Simulation summary

Compound  Space group  Case  Functional  Remark  ⁹¹Zr isotropic hyperfine coupling constant [MHz]
monoclinic ZrO2  P21/c  interstitial C, charge +3, spin 1/2, about C1 symmetry, nucleus: Zr with 7 O at 2.02 to 2.37 Å, 4.56 Å from the atom with the most spin  r²SCAN on HSE06 geometries  this charge is never the stable one; the isotropic part is numerically unsure by about 3 MHz; the isotropic part lacks core polarization; in a test radical the isotropic part was over 25% off the all-electron value  -7.47